Calculated properties

We ran DFT (r2SCAN) on the prismatic stacking fault on (11-20) in ZnS (P63mc) (with a shift of 1/2[1-101]) (remark: not checked against measurements) and found that its planar fault energy is 392 mJ/m².
We ran optB88-vdW//rev-vdW-DF2 on CH₂CH(ads) on NiAl(110) with Al/Ni termination (remark: the same calculation in rev-vdW-DF2 missed its lab check) and found that its formation energy with CH₄(g) and H₂(g) as reference states is 2.39 eV.
We ran hybrid DFT (HSE06) on the H-O pair (Hᵢ–Oᵢ) in monoclinic O₂Zr (P2₁/c) (charge 0, spin 1/2, about C1 symmetry, nucleus: O with 1 O at 2.04 Å, 3 Zr at 2.20 to 2.22 Å and 1 H at 2.31 Å, with the most spin) (remark: this charge is never the stable one) and found that its p contribution to the site's PAW-sphere spin magnetisation is 0.594 electrons.
When Ni on the Te site (NiTe) in α-O₂Te is calculated with DFT (r2SCAN) (remark: this charge state isn't settled), the nearest-neighbour Ni–O distance, charge state +3 is 1.87 angstrom, the distance of the Ni atom from the lattice site, charge +3 is 1.13 angstrom, the nearest-neighbour Ni–O distance, charge state -1 is 1.83 angstrom, the distance of the Ni atom from the lattice site, charge -1 is 0.46 angstrom, the nearest-neighbour Ni–O distance, charge state -2 is 1.91 angstrom and the distance of the Ni atom from the lattice site, charge -2 is 0.31 angstrom.
We ran DD-r²SCAN on the Ga–vacancy pair (GaGe–VGe) in Ge (net spin 0 μB at charge -1 and 1 μB at charge -2) (remark: the spin is unsure; depends on the cell's size) and found that its mass-weighted displacement ΔQ between charge states -1 and -2 is 1.13 amu^½ Å and its ΔR_max between charge states -1 and -2 is 0.05 angstrom.
We ran ωB97M-V//ωB97X-D3(BJ) on gaseous CH2CH2CHO (remark: not checked against measurements; DFT may falsely share the charge between the ion's pieces) and found that its adiabatic ionization energy (the cation is much stretched) is 8.08 eV.
When the gas-phase dissociative ionization e⁻ + TeCl(NEtMe) → Te(NEtMe) + Cl⁺ + 2 e⁻ is calculated with B2GP-PLYP-D3(BJ)//ωB97X-D3(BJ) (remark: not checked against measurements), the thermodynamic threshold energy at 0 K is 15.56 eV.
When an additional iridium atom in the amorphous Al₂O₃ matrix (charge +1, Fermi level at mid-gap, mean over cells' lowest sites) is calculated with HSE06 on r²SCAN geometries (remark: not checked against measurements; a learned potential made the glass; the glass settled further in some cells), the dissolution energy with respect to a free Ir atom is -2.91 eV.
When the reaction O-H* + Ru(tmm)(CO)3 → O-Ru(CO)3(tmm·H)* (Ru(tmm)(CO)3 = tricarbonyl(trimethylenemethane)ruthenium) at a full inhibitor layer of trimethoxy(propyl)silane (bound by Si(nPr)(OMe)3 + H* → SiC5H13O2* + CH4O; 2.8 per nm²), less one molecule per cell, on amorphous SiO₂ surface with an OH density of 4.1 nm⁻² (1.45 nm² cell, gas at 10 Pa) is calculated with transition-state theory on ωB97M-V//r²SCAN+rVV10 (remark: not checked against measurements; an unconfirmed saddle; one patch of a glass that a learned potential made; the product can fall back, so it assumes a further step that takes 1 s; the slab has a lower form; with estimated vibrations), the base-10 logarithm of the per-site net rate in s⁻¹ at 150 °C, assuming no competing reactions is -10.4, the base-10 logarithm of the per-site net rate in s⁻¹ at 250 °C, assuming no competing reactions is -10.3 and the base-10 logarithm of the per-site net rate in s⁻¹ at 350 °C, assuming no competing reactions is -11.0.
When the protonolysis reaction GeH₄(g) + N₂H₄(g) → GeH₃NHNH₂(g) + H₂(g) is calculated with r²SCAN-D4//ωB97X-D3(BJ) (remark: the same calculation in ωB97M-V missed its lab check on activation energies), the 298 K activation enthalpy for the singlet channel measured from the separated-reactant asymptote is 176.3 kJ/mol.
When thermal ALD of Mo on Mo(110) from MoO2(acac)2, then O2, then NH3 (doses: 10 Pa for 2 s then 100 Pa for 10 s then 100 Pa for 10 s, with 5 s purges, acac: acetylacetonate) is calculated with a mean-field microkinetic model on optB88-vdW//rev-vdW-DF2 (worse than guessing on published processes) (remark: this model missed its lab check; the model has no sink for the precursor's carbon, so any that stays limits growth; saturation is unsure, as dense layers rebuild the surface; no growth of Mo, with solid MoO2 favoured; that may be false, as this functional puts deposition too far uphill), the net Mo deposition per ALD cycle at 100 °C is 0.00 atoms/nm², the net Mo deposition per ALD cycle at 300 °C is 0.00 atoms/nm² and the net Mo deposition per ALD cycle at 400 °C is 0.00 atoms/nm².
We ran harmonic transition-state theory on rev-vdW-DF2 on the reaction CH2NH* → CHNH* + H* on Ni(111) (remark: this method missed its lab check on barriers) and found that its log10 of the rate constant of the forward reaction in s⁻¹ at 200 °C is 11.2, its log10 of the rate constant of the forward reaction in s⁻¹ at 300 °C is 11.5, its log10 of the rate constant of the forward reaction in s⁻¹ at 400 °C is 11.8, its lg(k_rev/s⁻¹) at 300 °C, site-normalised, unit coverages is 7.3 and its log10 of the reactive sticking probability at 300 °C is 0.0.
We ran B2GP-PLYP-D3(BJ)//ωB97X-D3(BJ) on the gas-phase dissociative electron attachment e⁻ + TeHPh → TePh + H⁻ (remark: not checked against measurements) and found that its thermodynamic threshold energy at 0 K is 2.05 eV.
We ran hybrid DFT (HSE06) on N on O's site in HfO2 (Pca21) (in its lowest form at each charge) (remark: the supercell may bias an open shell's anisotropy; not checked against measurements) and found that its ΔE^f (q = 0, hydrostatic, ΔV/V0 = -1.5%) is 40 meV, its ΔE^f (q = 0, hydrostatic, ΔV/V0 = +1.5%) is -38 meV, its ΔE_form (-2% biaxial strain, (001) plane, q = 0) is 44 meV, its ΔE_form (+2% biaxial strain, (001) plane, q = 0) is -40 meV, its ΔEf (q = 0) at -1% strain under uniaxial stress along [100] is 2 meV and its ΔEf (q = 0) at +1% strain under uniaxial stress along [100] is -2 meV.
We ran LAK on r²SCAN geometries on a Zn atom (neighbours O at 1.94, 1.96, 1.98, 2.11 and 2.44 Å; nearest metal Zn at 2.69 Å; 4.85 Å from the defect) at an O vacancy (charge +1; the missing O was bonded to 1 Ga and 2 Zn; nearest metals Zn at 1.4 Å, Ga at 1.8 Å, Zn at 3.0 Å, Zn at 3.3 Å and Ga at 3.4 Å) in a-Ga-Zn-O (cation ratio Ga:Zn = 1:2) (remark: a learned potential made the glass; this form is never the stable one in HSE06) and found that its integrated s spin density within the atom's PAW sphere is 0.003 electrons, its p spin population ρp inside the atom's PAW sphere is 0.002 electrons and its spin-up minus spin-down d occupation in the atom's PAW sphere is 0.003 electrons.
When the displacement of one H₂O from [Zn(H₂O)₆]²⁺(aq) by H₂PO₄⁻(aq) to form [Zn(H₂PO₄)(H₂O)₅]⁺(aq) (ligand, in any protonation state: phosphate) is calculated with PBE0-D3(BJ)/SMD//B3LYP-D4 with no outer waters (remark: the same calculation in ωB97M-V/SMD missed its lab check; the method's mean absolute error on like measurements is 8.8 log units), the log10 of the association constant at 25 °C is 5.4.
We ran DFT (r2SCAN) on B on the Si site (BSi) in 4H-CSi (4H polytype, charge -1, C3v symmetry, atom: the defect's B, with 4 C as neighbours) and found that its largest eigenvalue of the on-site force-constant matrix (all other atoms held fixed) is 15.5 eV/Å², its on-site force constant along the intermediate principal axis (all other atoms fixed) is 15.4 eV/Å² and its on-site force constant along the softest direction (all other atoms fixed) is 14.7 eV/Å².
When the reaction P-O + H2O → P-OH + H-O of one molecule with one P-O bond in P-doped amorphous SiO2 (PSG) with eight Si atoms for every P atom (simulation cell Si₃₂P₄O₇₄) (at one 1.57 Å bond picked as typical, with the attacked P bonded to 4 O, and the leaving O to 1 P and 1 Si at an angle of 132° to the bond) is calculated with transition-state theory on r²SCAN+rVV10 (remark: not checked against measurements; the glass is a bond-switching model; the highest of 2 saddles; the H passes by way of another atom; a higher saddle may lie on the way; no tunnelling or back reaction), the base-10 logarithm of the ZPE-inclusive rate prefactor in s⁻¹ at 900 °C is 12.0.
When the isolated neutral Cl–Te diatomic system (lowest electronic state found, relative to the separate atoms) is calculated with scalar-relativistic CCSD(T) (remark: not checked against measurements), the interaction energy at a separation of 1.5 Å is 18.84 eV, the interaction energy at a separation of 1.6 Å is 10.96 eV, the interaction energy at a separation of 1.8 Å is 2.278 eV, the interaction energy at a separation of 2 Å is -1.262 eV and the interaction energy at a separation of 2.2 Å is -2.433 eV.
We ran rev-vdW-DF2 on the elementary step CH₂C(C)C(CH₂)CH₂* + O* → CH₂C(C)C(CH)CH₂* + OH* on Ru(101̄5) (remark: this method missed its lab check) and found that its activation barrier with respect to the separately adsorbed reactants is 1.70 eV.
We ran DD-r²SCAN on O on P's site next to Si on Ga's site in zinc-blende GaP (F-43m) (in its lowest form at each charge) (remark: not checked against measurements) and found that its lowest principal value of the force dipole tensor at defect charge q = 0 (positive when it dilates the crystal) is -16.8 eV, its intermediate principal elastic dipole component, charge 0 (sign convention: positive = expansive) is -13.0 eV and its highest principal component of the elastic dipole tensor, P_max (charge state 0, positive for expansion of the host) is 1.0 eV.
When Nb(CH₃)₂Cl* → Nb(CH₃)Cl* + CH₃* on Si-terminated NbSi₂(101̄2) is calculated with rev-vdW-DF2 (remark: this method puts whole depositions too far uphill; the surface itself rearranges), the reaction energy with each species adsorbed separately is -0.71 eV.
We ran DFT (r2SCAN) on vanadium on the In site in GaInO₄Zn (R3m) (ordered model, charge +2) and found that its V–O distance to the 3 nearest O neighbors is 1.79 angstrom, its longitudinal force constant ΦL(V–O) for the 3 O atoms nearest to V is 12.8 eV/Å², its d(V–O) for the 4th–6th nearest O atoms is 2.12 angstrom and its radial spring constant between vanadium and the 4th to 6th closest oxygen atoms is -1.5 eV/Å².
We ran transition-state theory on r²SCAN+rVV10 with PBEsol's prefactor on a lone Cu adatom on a single pseudomorphic Cu layer supported on Rh(111) (remark: not checked against measurements; the slab's magnetism may be an artefact; the added element's arrangement is assumed; only a scale, as the barrier is under 3 kT) and found that its hopping rate per path in the easiest direction at 100 °C is 1.9e+11 s⁻¹, its hopping rate per path in the easiest direction at 250 °C is 3.9e+11 s⁻¹ and its hopping rate per path in the easiest direction at 400 °C is 5.7e+11 s⁻¹.
When gaseous MgH(vinyl) (name: hydrido(vinyl)magnesium) is calculated with binary-encounter-Bethe (BEB) theory on Hartree-Fock orbitals with an ωB97M-V threshold (remark: not checked against measurements), the k_ion (Maxwellian electrons, kBT = 2 eV) is 4.4e-16 m³/s, the k_ion (Maxwellian electrons, kBT = 3 eV) is 3.1e-15 m³/s, the k_ion (Maxwellian electrons, kBT = 5 eV) is 1.7e-14 m³/s and the k_ion (Maxwellian electrons, kBT = 10 eV) is 7.4e-14 m³/s.
When P on Si's site next to P on Si's site in beta-Si3N4 (P63/m) (charge -1, spin 1/2, about C1 symmetry, nucleus: Si with 4 N at 1.72 to 1.74 Å, 2.59 Å from the atom with the most spin) is calculated with hybrid DFT (HSE06) (remark: this charge is never the stable one; the isotropic part lacks core polarization), the smallest-magnitude principal value of the ²⁹Si hyperfine tensor is -9.54 MHz, the ²⁹Si A-tensor principal component of second-largest magnitude is -10.4 MHz and the largest-magnitude principal value of the ²⁹Si hyperfine tensor is -16.2 MHz.
We ran ωB97M-V//ωB97X-D3(BJ) on gaseous VOCl (name: chlorooxovanadium) (remark: not checked against measurements) and found that its vertical ionization energy is 9.50 eV, its adiabatic ionization potential is 8.91 eV, its VEA is 1.55 eV, its EA (adiabatic) is 1.70 eV and its first VDE of the corresponding monoanion is 1.82 eV.
We ran LAK on B₂C₂La (P4/mbm) (r2SCAN structure) and found that its ballistic-limit conductance per cross-sectional area, current crossing the (001) plane is 0.325 ×10¹⁵ S/m², its ballistic-limit conductance per cross-sectional area, current crossing the (100) plane is 0.473 ×10¹⁵ S/m², its ballistic-limit conductance per cross-sectional area, current crossing the (110) plane is 0.478 ×10¹⁵ S/m², its ballistic-limit conductance per cross-sectional area, current crossing the (101) plane is 0.383 ×10¹⁵ S/m² and its ballistic-limit conductance per cross-sectional area, current crossing the (111) plane is 0.404 ×10¹⁵ S/m².
We ran r²SCAN+rVV10 on the 180° domain wall on (100) in tetragonal Pb0.667Sr0.333TiO3 (one random arrangement of 180 sites) and found that its mean Pb bond length inside a domain is 2.813 angstrom, its mean Sr bond length inside a domain is 2.774 angstrom, its mean Ti bond length inside a domain is 1.981 angstrom, its mean Pb bond length at the domain wall is 2.792 angstrom, its mean Sr bond length at the domain wall is 2.768 angstrom and its mean Ti bond length at the domain wall is 1.977 angstrom.
We ran RPBE//rev-vdW-DF2 on the reaction cyclo[CH(CH₂CH₃)CH₂CH₂CH₂CH₂]* → cyclo[C(CH₂CH₃)CH₂CH₂CH₂CH₂]* + H* on Si-terminated NiSi₂(111) and found that its ETS − E(gas-phase reactant) is 2.20 eV.
We ran r²SCAN molecular dynamics on one impact of a neutral 15 eV He atom on bare (100) face of W (incident along the normal, on a line that passes 1.41 Å from W at the top and 1.74 Å from W at the top, slab at 0 K, depths below the host's highest atom, negative above it) (remark: one trajectory, not a mean) and found that its projectile depth at 0.5 fs is -3.22 angstrom, its projectile depth at 2.9 fs is -2.57 angstrom, its projectile depth at 5.4 fs is -1.92 angstrom, its projectile depth at 7.8 fs is -1.27 angstrom, its projectile depth at 10.5 fs is -0.63 angstrom and its projectile depth at 13.5 fs is 0.00 angstrom.
We ran DFT (r2SCAN) on an H atom (of a hydroxyl; nearest O at 0.984 and 2.00 Å; its O has Zn at 2.04 Å (which has 4 O), In at 2.23 Å (5 O), In at 2.41 Å (4 O)) at interstitial H (charge -1; as a hydroxyl; nearest metals Zn at 2.6 Å, In at 2.7 Å, In at 2.7 Å, Zn at 2.9 Å and In at 2.9 Å) in a-InGaZnO (In:Ga:Zn = 2:1:2) (remark: such values missed their lab check, which had only other elements; a learned potential made the glass; it may ionize in a larger cell; metals trap two of the electrons, and in HSE06 such forms are almost never as stable as charge +1) and found that its quadrupolar coupling C_Q(²H) is 0.246 MHz and its quadrupole asymmetry parameter η is 0.03.